Al5P3AsSb (R3m) by HISS -> electron effective mass 0.32 m_e